Simulation summary

formula & space group & theory & mean atomic volume [Å³/atom] \\
\hline
TlAuBr2 & C2/m, no. 12 & r2SCAN+rVV10 & 30 \\